We ran r2SCAN meta-GGA on Ru2Pt [No. 166] and found that its theoretical bandgap energy is 0.00 eV. We ran r²SCANh on Mg8Hg7Zn16GeS32 [No. 111] and found that its theoretical bandgap energy is 1.63 eV. We ran HSE06 with spin-orbit coupling on GaAsSe [Pbam] and found that its theoretical bandgap energy is 1.85 eV. We ran GW (G0W0@r²SCAN) on Zn2SnGeN4 [No. 31] (start: r²SCAN) and found that its theoretical bandgap energy is 2.05 eV. We ran r²SCANh on Zn16Ti5Ge3O32 [C2/m] (no spin) and found that its theoretical bandgap energy is 2.88 eV. When Bi4As2S3 [No. 164] is calculated with HSE06 hybrid DFT, the theoretical bandgap energy is 0.91 eV. We ran G0W0 with spin-orbit coupling on K2AuBi [No. 63] and found that its theoretical bandgap energy is 1.73 eV. When NaCu4Sb2 [C2/m] (no spin) is calculated with r2SCAN meta-GGA, the theoretical bandgap energy is 0.00 eV. When Ag2VO2(PO4) [No. 12] is calculated with DD-r²SCANH with spin-orbit coupling, the theoretical bandgap energy is 3.86 eV. We ran HSE06 hybrid DFT on InVO4 [P-1] and found that its theoretical bandgap energy is 3.69 eV. When VSCl [No. 59] is calculated with HSE06 hybrid DFT, the theoretical bandgap energy is 1.79 eV. We ran r2SCAN meta-GGA on CeRhIn [No. 189] and found that its theoretical bandgap energy is 0.00 eV.